| Compound | Symmetry | System | Functional | Remark | Result |
|---|---|---|---|---|---|
| stannite Cu₂HgGeTe₄ | - | - | r2SCAN+rVV10 | - | atomic volume 28 A^3/atom |
| Cu₂ZnGeTeS₃ | P1, #1 | - | r²SCAN | - | crystal density 4.97 g cm⁻³; energy above the convex hull of competing phases 49 meV atom⁻¹; crystal binding energy relative to isolated atoms 3.47 eV atom⁻¹ |
| K₃Ge(OH)S₃·H₂O | P1̄, #2 | - | r2SCAN+rVV10 | - | G-modulus 12 GPa; E 30 GPa |
| MgZn₃S₄ | I4̄2m, #121 | - | r²SCAN | - | atomic volume 20 A^3/atom |
| Hf3AlO | Cmcm | - | r²SCAN | - | G-modulus 88 GPa; E 222 GPa |
| AgPS | Pnma, #62 | - | r²SCAN | - | atomic volume 21 A^3/atom |
| SrBi16Ni7O48 | C2/m | - | r2SCAN+U | the magnetic order is undecided | largest site-resolved magnetic moment 1.70 Bohr magnetons; Js 0.02 T; absolute value of the spin polarization at EF 80 %; energy by which FM order is favored over the best competing order -9 meV per magnetic atom |
| Ba2PtSn6 | P-3m1 | - | r2SCAN+rVV10 | - | formation enthalpy -0.6 eV atom⁻¹ |
| ScNiCu2 | R-3m | - | r²SCAN | - | atomic volume 14 A^3/atom |
| InAsSe₃ | R3m, #160 | - | r2SCAN+rVV10 | - | calculated band gap 0.8 eV |
| CrNi₃Sb₄ | P3̄m1, #164 | (101̄1) surface | r²SCAN | - | work function φ 4.7 eV |
| BeIn₃₂As₂₈P₄ | R3m, #160 | without spin polarization | r2SCAN+rVV10 | - | formation enthalpy -0.3 eV atom⁻¹ |
| Fe₃InSn₂ | P6/mmm, #191 | (101̄0) surface | r²SCAN | - | work function φ 4.4 eV |
| Pb₇Ni₈ZrI₈O₄₈ | C2, #5 | - | HSE06 | - | formation enthalpy -0.8 eV atom⁻¹ |
| Ruddlesden-Popper Sr₂HfO₄ | - | - | evGW0 from r2SCAN | - | lowest direct quasiparticle bandgap at the evGW₀ level 6.39 eV |
| scheelite-type strontium tungstate | - | - | HSE06 | - | calculated min. direct gap 6.07 eV |